Calculated properties

the gas-phase dissociation LiF⁺ → Li + F⁺ by ωB97M-V//ωB97X-D3(BJ) (remark: not checked against measurements) -> reaction energy for dissociation at 0 K 12.35 eV
clean RuAl(110) surface, surface Ru atom (bonded to 6 Al and 4 Ru, and to C and Al of the adsorbate; 0.2 Å above the adsorbate-free surface's top heavy atom; one of 2 alike) beside intact adsorbed AlMe3, coverage 1.00 per nm² by r²SCAN ΔSCF on r²SCAN+rVV10 geometries (remark: its lab check passed, but had no case like this; its calibration, in a metal, may not carry over) -> BE(Ru 3d5/2) relative to the Fermi edge with single-line experimental calibration 278.91 eV
aqueous-phase reaction of F⁻ with Si(OH)F2-SiH3 (Si cluster model) that breaks the Si-Si bond, 3 further explicit waters, etchant at 1 mol/L, associative path by ωB97M-V/C-PCM//B3LYP-D4 (remark: this method missed its lab check; in ωB97M-V/SMD it lies below a neighboring minimum, so is no barrier from that side) -> Gibbs free energy of the first transition state (Si-F bond formation) relative to the separated reactants at 25 °C 11.8 kJ/mol
gas-phase dissociative ionization e⁻ + Si(O)MeF → Si(O)Me + F⁺ + 2 e⁻ by B2GP-PLYP-D3(BJ)//ωB97X-D3(BJ) (remark: not checked against measurements) -> thermodynamic threshold (T = 0 K) 23.74 eV